Computed values

- reaction C2H5* → CH3CH* + H* on Si-terminated ZrSi2(021) (axes c < a < b): harmonic transition-state theory on r²SCAN+rVV10//rev-vdW-DF2 (remark: the same calculation in rev-vdW-DF2 missed its lab check on barriers) log10 kf(200 °C) in s⁻¹ 2.2, log10 kf(300 °C) in s⁻¹ 4.1, log10 kf(400 °C) in s⁻¹ 5.4, log10 kb (s⁻¹ per site, unit coverages) at 300 °C 6.0
- low quartz (silica), As-B pair (AsSi–BSi), lowest-energy configuration for each charge state: r2SCAN (remark: not checked against measurements) charge-state transition level (+/0) referenced to the VBM 0.09 eV, pressure coefficient of the (+1/0) charge transition level with respect to the valence band edge 43 meV/GPa, pressure coefficient of EC − ε(+1/0) 50 meV/GPa
- gas-phase reaction HfEt4 → HfEt3 + Et: a collision-limit estimate on CCSD(T)//PBE0-D3(BJ) (remark: not checked against measurements) log10(k∞,max/s⁻¹) at 200 °C -15.7, log10(k∞,max/s⁻¹) at 300 °C -9.6, log10(k∞,max/s⁻¹) at 400 °C -5.3
- cubic rhodium silicide in P2_13, free-standing (111) slab, 0.81 nm thick,, [10-1] transport at 300 K, 12 atomic planes, top and bottom surfaces differ, upper one terminated by Rh and cut 0.81 Å above the nearest underlying Si plane: r2SCAN (remark: not checked against measurements; very sensitive to the Fermi level) width-normalised ballistic conductance for a chemical potential shift of -0.2 eV 2.64 G₀/nm, width-normalised ballistic conductance for a chemical potential shift of -0.1 eV 3.75 G₀/nm, width-normalised ballistic conductance for a chemical potential shift of +0.1 eV 1.31 G₀/nm, width-normalised ballistic conductance for a chemical potential shift of +0.2 eV 0.0780 G₀/nm
- cubic gold in Fm-3m, substitutional Ru dopant (RuAu): PBEsol (remark: it's magnetic in only some functionals) on-site magnetic moment of the Ru point defect, component along the net moment of the supercell 0.00 μB
- the aqueous reaction H2O2 + Ge(OH)(GeH3)(SiH3)2 → H2O + Ge(OH)(GeH3)(SiH3)(OSiH3), undissociated molecules at 1 mol/L in pure water, no explicit solvent: DLPNO-CCSD(T)/CBS//B3LYP-D4 plus ωB97M-V/SMD solvation (remark: checked against only a few measurements) reaction Gibbs energy ΔrG at 25 °C -449.6 kJ mol⁻¹
- gas-phase reaction Ti(OSiMe3)4 → Ti(OSiMe3)3 + OSiMe3: a collision-limit estimate on PBE0-D3(BJ) (remark: not checked against measurements) log10(k∞,max/s⁻¹) at 200 °C -30.4, log10(k∞,max/s⁻¹) at 300 °C -21.1, log10(k∞,max/s⁻¹) at 400 °C -14.6
- cubic tungsten in Pm-3n, slip on (011) with slip vector [100], d = 0.89 Å between the atomic planes on either side of the cut: r2SCAN (remark: not checked against measurements) unstable SFE with out-of-plane relaxation only 2901 mJ/m², fractional slip displacement at the energy maximum, relaxed only along the plane normal 0.5, maximum restoring stress, relaxation along the plane normal only 31.49 GPa
- added Ag atom in a-Cu50Zr50, optimized from starting points in the largest free-volume pockets, avg. over sites: PBEsol on r²SCAN geometries (remark: not checked against measurements; a learned potential made the glass) incorporation energy with respect to bulk Ag 0.49 eV
- gaseous MnO3Cl⁻, doublet, anion of: chlorotrioxomanganese: ωB97X-D3(BJ) minimum center–ligand bond length r(Mn–O) 1.570 Å, longest Mn(center)–O(ligand) distance 1.600 Å, r(Mn-Cl) 2.197 Å, minimum bond angle θ(Cl–Mn–O) 103 degrees, largest ∠Cl–Mn–O 106 degrees, smallest ∠(O–Mn–O) 111 degrees
- clean (100) facet of MgO, etch step PF3(g) → F (on 2 Mg) + PF2 (on 2 Mg and 1 O) (PF3 breaking its P-F bond), 1.41 nm² slab model: r²SCAN+rVV10 (remark: not checked against measurements; the product is barely a minimum) energy of reaction (infinitely separated reactants to product) -0.31 eV
- amorphous-state HfF4, reaction Hf(OCH3)* + 3 F* → Hf vacancy + HfF3(OCH3)(g) at a top Hf atom (originally bonded to 6 F), A = 1.39 nm² per surface cell: RPBE//r²SCAN+rVV10 (remark: not checked against measurements; one site of one small amorphous model) energy required for desorption of the etch product 0.88 eV
- uncovered (111) face of aluminum, surface Al atom (bonded to 6 Al, and to Cl and Mo of the adsorbate; 0.3 Å above the adsorbate-free surface's top heavy atom) beside the adsorbed product of the step MoOCl4 → MoOCl3* + Cl*, surface coverage 0.91 nm⁻²: r²SCAN+rVV10 (remark: the product may have lower forms) length of the shortest aluminum–aluminum bond 2.80 Å, upper end of the Al–Al bond-length range 2.91 Å, surface–adsorbate Al–Cl bond length 2.34 Å, surface–adsorbate Al–Mo bond length 2.90 Å
- gaseous W(OMe)2, name: dimethoxotungsten: PBE0-D3(BJ)//ωB97X-D3(BJ) (remark: not checked against measurements; a ground state's spin is unsure; the ion is at best metastable) adiabatic electron affinity (EA_a) 0.07 eV
- the gas-phase reaction Ni(CO)3(PEt3) → Ni(CO)2(PEt3) + CO: ωB97M(2)//PBE0-D3(BJ) (remark: this method missed its lab check) bond dissociation enthalpy, ΔH_298 169.5 kJ mol⁻¹
- H diffusion along the Σ5 (310)[001] symmetric tilt grain boundary in fcc Ag: r2SCAN (remark: this method missed its lab check) segregation energy referenced to the solute's lowest-energy site in bulk Ag (negative values favor segregation) -0.21 eV
- gaseous Ru(Me-amd)2, name: bis(N,N'-dimethylacetamidinato)ruthenium: ωB97X-D3(BJ) E_ZPE 7.181 eV
- cubic silicon in Fd-3m, struck Si lattice atom, struck atom bonded to 4 Si, 15.7 eV transferred, single event, 144 atoms per cell, 0 K, initial momentum along [0.03 -1 0.37], 43° off the direction to a bonded atom, Si lying 4.3 Å downrange at a lateral offset of 1.2 Å: r²SCAN molecular dynamics E_pot(t = 3.26 fs) − E_pot(perfect crystal) 0.76 eV, E_pot(t = 5.51 fs) − E_pot(perfect crystal) 2.00 eV, E_pot(t = 7.86 fs) − E_pot(perfect crystal) 3.52 eV, E_pot(t = 11.73 fs) − E_pot(perfect crystal) 5.15 eV, E_pot(t = 17.46 fs) − E_pot(perfect crystal) 5.39 eV, E_pot(t = 25.22 fs) − E_pot(perfect crystal) 6.79 eV
- monoclinic HfO2 in P21/c, Ti on Hf's site next to a vacancy of O, charge -2, spin 1, on the O site with 4 Hf at a mean 2.20 Å, about C1 symmetry, nucleus: Hf with 6 O at 2.05 to 2.26 Å, 3.25 Å from the atom with the most spin: PBEsol on HSE06 geometries (remark: hardly checked against measurements for such a metal; the isotropic part lacks core polarization) isotropic component of the ¹⁷⁷Hf hyperfine tensor -9.33 MHz, axial part (A∥ − A_iso)/2 of the ¹⁷⁷Hf hyperfine tensor 1.22 MHz
- a-In–Ga–Zn–O with cation ratio In:Ga:Zn = 3:1:2, In atom (bonded to 5 O at 2.08 to 2.22 Å), non-defective cell, melt-quench realization 7: r²SCAN with semicore states (remark: such values missed their lab check, which had only other elements; a learned potential made the glass) ¹¹⁵In nuclear quadrupole coupling constant (C_Q) 134 MHz
- glassy InGaZnO4, O atom (bonded to 2 In and 1 Ga at 1.91 to 2.07 Å), non-defective cell, melt-quench realization 7: r2SCAN (remark: such values missed their lab check; a learned potential made the glass) C_Q (e²qQ/h) of ¹⁷O 3.98 MHz, quadrupolar asymmetry parameter ηQ 0.04
- gas-phase dissociative ionization e⁻ + PGMEA → CH3OCH2CHCH3 + OAc⁺ (rearranged) + 2 e⁻, parent molecule: 1-methoxy-2-propyl acetate: ωB97M-V//ωB97X-D3(BJ) 0 K thermochemical threshold energy 11.48 eV
- the gas-phase dissociative electron attachment e⁻ + CoH2Cl → CoHCl + H⁻: r²SCAN-D4//ωB97X-D3(BJ) (remark: not checked against measurements; a ground state's spin is unsure; a species has a lower, rearranged form) 0 K thermochemical threshold energy 0.48 eV
- GaF3(01-12) surface at its five-coordinated site, reaction Ga* + 3 F* + 3 Si(CH3)3(OCH3)(g) → Ga vacancy + Ga(OCH3)3(g) + 3 SiF(CH3)3(g) at a top Ga atom (originally bonded to 5 F), A = 2.01 nm² per surface cell: r²SCAN+rVV10 (remark: this method missed its lab check on which materials etch) overall reaction energy, normalized per atom removed 3.93 eV